Computed values

CaAu₂Sn₇ (I4/mmm)
functional: MACE-MPA-0 (machine-learned potential)
elastic stiffness constant C11: 60.83 GPa
elastic stiffness constant C12: 51.97 GPa
elastic stiffness constant C13: 44.84 GPa
elastic stiffness constant C33: 63.72 GPa
elastic stiffness constant C44: -6.23 GPa

BaPd5 (F-43m)
functional: PET-OMat-S (machine-learned potential)
elastic stiffness constant C11: 118.2 GPa
elastic stiffness constant C12: 80.42 GPa
elastic stiffness constant C44: -53.27 GPa

LaCr2Si2 (I4/mmm)
functional: MACE-MPA-0 (machine-learned potential)
remark: not the ground state; doubtful: it relaxed to a cell whose proportions differ from the given one's by over 8%
elastic stiffness constant C11: 96.99 GPa
elastic stiffness constant C12: 53.28 GPa
elastic stiffness constant C13: 79.11 GPa
elastic stiffness constant C33: 168.4 GPa
elastic stiffness constant C44: -423.1 GPa

HfAgF6 (Fm-3m)
functional: PET-MAD-S 1.6 (machine-learned potential)
elastic stiffness constant C11: 35.69 GPa
elastic stiffness constant C12: 90.39 GPa
elastic stiffness constant C44: 4.87 GPa

KTl₂TaSe₄ (I-42m), on the lattice of RbTl2TaSe4
functional: PET-OMat-S (machine-learned potential)
elastic stiffness constant C11: 40.55 GPa
elastic stiffness constant C12: 4.78 GPa
elastic stiffness constant C13: 7.02 GPa
elastic stiffness constant C33: 15.50 GPa
elastic stiffness constant C44: 0.66 GPa

Sr₂Zn₃Ga₄Sn (P-4m2)
functional: PET-MAD-S 1.6 (machine-learned potential)
elastic stiffness constant C11: 88.13 GPa
elastic stiffness constant C12: 27.06 GPa
elastic stiffness constant C13: 37.55 GPa
elastic stiffness constant C33: 94.57 GPa
elastic stiffness constant C44: -21.82 GPa

CaTiCl₆ (R-3m)
functional: PBEsol
elastic stiffness constant C11: 1.86 GPa
elastic stiffness constant C12: 0.79 GPa
elastic stiffness constant C13: 1.48 GPa
elastic stiffness constant C33: 56.03 GPa
elastic stiffness constant C44: 0.78 GPa

TiNiAl (P6₃/mmc), on the lattice of TiPdAl
functional: r2SCAN
remark: doubtful
elastic stiffness constant C11: 145.4 GPa
elastic stiffness constant C12: 43.44 GPa
elastic stiffness constant C13: 113.4 GPa
elastic stiffness constant C33: 37.13 GPa
elastic stiffness constant C44: 25.85 GPa

CoNi₂Al₃ (P4/mmm), on the lattice of CoNi2Ga3
functional: PBEsol
remark: doubtful: two programs disagree under PBEsol
elastic stiffness constant C11: 256.7 GPa
elastic stiffness constant C33: 209.1 GPa
Poisson's ratio (Voigt–Reuss–Hill average): 0.281
longitudinal wave speed c_L in a polycrystal: 6.852 km/s

Zn₈In (I4/mmm)
functional: PET-OMat-S (machine-learned potential)
elastic stiffness constant C11: 50.52 GPa
elastic stiffness constant C12: 82.78 GPa
elastic stiffness constant C13: 37.57 GPa
elastic stiffness constant C33: 94.52 GPa
elastic stiffness constant C44: -17.04 GPa

SnMoS2Te2 (P-6m2)
functional: LDA
elastic stiffness constant C11: 133.5 GPa
elastic stiffness constant C12: 43.53 GPa
elastic stiffness constant C13: 24.82 GPa
elastic stiffness constant C33: 66.65 GPa
elastic stiffness constant C44: -2.46 GPa

AgAuNiSb (P3m1)
functional: PBEsol
remark: doubtful: the cell is unstable against strain in DFT
elastic stiffness constant C11: 108.1 GPa
elastic stiffness constant C12: 100.4 GPa
elastic stiffness constant C13: 101.1 GPa
elastic stiffness constant C33: 136.6 GPa
elastic stiffness constant C44: -111.0 GPa

NbGeO₄ (I-4)
functional: MACE-MPA-0 (machine-learned potential)
elastic stiffness constant C11: 14.57 GPa
elastic stiffness constant C12: -2.78 GPa
elastic stiffness constant C13: 4.19 GPa
elastic stiffness constant C33: 15.04 GPa
elastic stiffness constant C44: -2.40 GPa

SnPo (F-43m)
functional: HSE06
elastic stiffness constant C11: 23.59 GPa
elastic stiffness constant C12: 24.31 GPa
elastic stiffness constant C44: -10.45 GPa

VNi (Pm-3m)
functional: LDA
remark: doubtful: the cell is unstable against strain in DFT
elastic stiffness constant C11: 137.0 GPa
elastic stiffness constant C12: 285.2 GPa
elastic stiffness constant C44: 57.97 GPa

TiInF₆ (R-3m)
functional: PBEsol
remark: doubtful: the cell is unstable against strain in DFT
elastic stiffness constant C11: 29.86 GPa
elastic stiffness constant C12: 138.4 GPa
elastic stiffness constant C13: 50.17 GPa
elastic stiffness constant C33: 110.9 GPa
elastic stiffness constant C44: -9.33 GPa